Calculated properties

Task: estimate the r2SCAN+rVV10 result for a single Ta adatom on monolayer WS$_2$ (remark: this method missed its lab check on metal adatoms; one such structure, met by chance).
Answer: E$_{ads}$ relative to the isolated atom, incorporated or surface-restructured configuration -4.930 eV

Q: What does PBEsol give for an isolated Ru adatom at the B-type step (triangular microfacet) on Pd(111) (remark: the same calculation in r2SCAN+rVV10 missed its lab check on metal adatoms; the program warned about an electronic state; one such structure, met by chance)?
A: The E$_{ads}$ relative to the isolated atom, incorporated or surface-restructured configuration is -6.396 eV.